First-principles data

With r2SCAN on HSE06 geometries, we obtain for Se on O's site in monoclinic ZrO2 (P21/c) (charge -1, spin 1/2, on the O site with 3 Zr at a mean 2.09 Å, about C1 symmetry, nucleus: Zr with 7 O at 2.06 to 2.29 Å, 3.13 Å from the atom with the most spin) (remark: hardly checked against measurements for such a metal; much of the isotropic part may be the PAW potential's error; the isotropic part is numerically unsure by about 3 MHz; the orbital term is left out, and may be large; the isotropic part lacks core polarization; in a test radical the isotropic part was over 25% off the all-electron value) an isotropic hyperfine parameter a for zirconium-91 of 29.1 MHz.

With PBEsol on HSE06 geometries, we obtain for a Zr vacancy complexed with a P dopant on a Si site in ZrSiO4 (I4_1/amd) (charge 0, spin 1/2, about C1 symmetry, nucleus: Zr with 8 O at 1.97 to 2.38 Å, 2.38 Å from the atom with the most spin) (remark: this charge is never the stable one; the isotropic part is numerically unsure by about 3 MHz; the isotropic part lacks core polarization) an isotropic hyperfine parameter a for zirconium-91 of 7.43 MHz.

Calculations on a W dopant on a Hf site in ordered Hf0.5Zr0.5O2 (Pc) (polar orthorhombic phase, Hf and Zr in alternate (001) planes, charge 0, spin 1, about C1 symmetry, nucleus: Zr with 7 O at 2.04 to 2.26 Å, 3.44 Å from the atom with the most spin) with DFT-HSE06 (remark: hardly checked against measurements for such a metal; the isotropic part is numerically unsure by about 3 MHz; the isotropic part lacks core polarization) yield an isotropic hyperfine parameter a for zirconium-91 of -6.65 MHz.

Calculations on a Zr dopant on a Hf site complexed with a C dopant on an O site in o-HfO2 (Pca2_1) (charge -1, spin 1/2, on the O site with 4 Hf at a mean 2.18 Å, about C1 symmetry, nucleus: Zr with 6 O at 2.05 to 2.29 Å and 1 C at 2.19 Å, part of the defect, 2.19 Å from the atom with the most spin) with DFT-HSE06 (remark: this charge is never the stable one; the isotropic part is numerically unsure by about 3 MHz; the electron may be partly the host's own; the isotropic part lacks core polarization) yield an isotropic hyperfine parameter a for zirconium-91 of -41.7 MHz.